DFT results

K2NaTlAs2 [Ibam] / HSE06 / calculated band-gap energy: 1.0 eV